Simulation summary

Within r2SCAN meta-GGA, TiNi₃Si₄ (Pmc2₁, no. 26) is found to have a DOS within ~0.4 eV of EF of 0.408 states/eV per atom.
Ni₂Se₃ (R3̄c, no. 167) was studied in GGA-PBEsol, where its DOS within ~0.4 eV of EF equals 0.593 states/eV per atom, its isotropic shear modulus μ (Hill approximation) equals 33.33 GPa, its Young's modulus E in the Hill approximation equals 91.00 GPa, its stiffness matrix element C11 equals 179.6 GPa, its stiffness matrix element C12 equals 86.73 GPa and its stiffness matrix element C13 equals 99.27 GPa.
Within r2SCAN+rVV10, Au substituting for Co in Co2ZrSi2 (I4/mmm) (1 in 10) is found to have a DOS within ~0.4 eV of EF of 0.532 states/eV per atom.
FeNiZn₂ (P4/mmm, no. 123) was studied in GGA-PBEsol, where its DOS within ~0.4 eV of EF equals 0.585 states/eV per atom, its spin polarization P close to the Fermi level equals -39.07 % and its largest atomic spin magnetic moment equals 2.356 μB.
Zn substituting for Ge in beta-MoGe2 (I4/mmm) (1 in 18) was studied in DFT-LDA (remark: doubtful: the average over energy may be far from the value at the Fermi level itself, and can even change the other way), where its DOS within ~0.4 eV of EF equals 0.327 states/eV per atom.
W substituting for Mo in MoPd6Al (P4/mmm) (1 in 4) was studied in r2SCAN+rVV10, where its DOS within ~0.4 eV of EF equals 0.496 states/eV per atom, its spin polarization P close to the Fermi level equals 36.41 %, its total magnetic moment per cell equals 4.471 μB and its largest atomic spin magnetic moment equals 1.224 μB.
Within r2SCAN-L, a neutral Nb vacancy in TaNbC₂ (R3m, no. 160) (28-atom cell) is found to have a DOS within ~0.4 eV of EF of 0.259 states/eV per atom.
Within GAM, W substituting for Sn in Ta3Sn (Pm-3n) (1 in 8) is found to have a DOS within ~0.4 eV of EF of 0.901 states/eV per atom.
Within AM05, a neutral Ir-on-Rh antisite defect in La₂Ir₃RhSi₄ (P4̄m2, no. 115) (40-atom cell) is found to have a DOS within ~0.4 eV of EF of 0.425 states/eV per atom.
Within rVV10, TaMoS3Se (Cm) is found to have a DOS within ~0.4 eV of EF of 0.539 states/eV per atom.
TaCrB₄ (P6/mmm, no. 191) was studied in PBEsol+SOC, where its DOS within ~0.4 eV of EF equals 0.446 states/eV per atom, its largest atomic spin magnetic moment equals 1.671 μB and its maximum absolute site-resolved orbital moment m_orb equals 0.011 μB.
Within GGA-PBEsol, CaAl₃Ge (P1, no. 1) is found to have a DOS within ~0.4 eV of EF of 0.430 states/eV per atom.
TiTaNb₂C₃ (R3m, no. 160) was studied in AM05, where its DOS within ~0.4 eV of EF equals 0.465 states/eV per atom.
Within HSE12, an As-on-P substitution in Nb₅B₂P (Fmmm, no. 69) (1 in 4) is found to have a DOS within ~0.4 eV of EF of 0.187 states/eV per atom.
A neutral Ta vacancy (site 2 of 2) in Ta2NbV3N6 (P-6) (36-atom cell) was studied in GGA-PBEsol, where its DOS within ~0.4 eV of EF equals 0.277 states/eV per atom.
Within SOGGA, Ta₃Mo₅ (Im3̄m, no. 229) is found to have a DOS within ~0.4 eV of EF of 0.550 states/eV per atom.